| compound | space group | theory | bulk modulus [GPa] |
|---|---|---|---|
| KNaNi₂O₄ | P2₁/c | r2SCAN+U | 121 |
| NaBa₃Nd₃Si₆O₂₀ | Ama2 | r2SCAN | 92 |
| TaAlSi | Cmcm | r2SCAN+D4 | 169 |
| AgSbS₂ | R3̄ | r2SCAN+rVV10 | 37 |
| LuMgF₅ | P2₁/c | r2SCAN | 59 |
| L10 FeNi | P4/mmm | r2SCAN | 196 |
| PbCuCrS₃ | Cmcm | r2SCAN+rVV10 | 75 |
| Li₃OF | R3̄c | r2SCAN | 68 |